Calculated properties

r²SCAN run on a-InGaZnO4 (low density, 4.75 g/cc), O atom (neighbours Ga at 1.82 Å (which has 4 O), Ga at 1.88 Å (4 O), In at 2.22 Å (4 O); 4.44 Å from the defect) at interstitial H (charge 0; as a hydroxyl; nearest metals Ga at 2.4 Å, Zn at 2.6 Å, In at 2.7 Å, Ga at 3.2 Å and Zn at 3.2 Å) (remark: not checked against measurements; a learned potential made the glass; it may ionize in a larger cell) finished: A_iso(¹⁷O) = -71.3 MHz, ¹⁷O hyperfine coupling Axx (smallest-magnitude principal value) = -65.6 MHz, principal value of A(¹⁷O) with the second-largest magnitude = -65.7 MHz, largest-magnitude principal value of the ¹⁷O hyperfine tensor = -82.6 MHz